First-principles data

Task: estimate the r2SCAN+D3(BJ) result for C6H4S4 [P-1] (at 0.5 GPa).
Answer: d_max from C to its first coordination shell 1.352 Å and (V − V0)/V0 -3.762 %

Q: What does vdW-DF3-opt2 give for Tl2SrAs2 [R-3m, no. 166]?
A: The electronic density of states near the Fermi level (within about 0.2 eV) is 0.093 states/eV per atom.

Task: estimate the rVV10 result for C6H8I4Hg2N2 [P-1, no. 2].
Answer: conduction-band effective mass 0.82 mₑ

Task: estimate the MACE-MPA-0 (machine-learned potential) result for Ga2Fe3Re3 [Pmmm, no. 47].
Answer: mean atomic volume 13.7 Å3/atom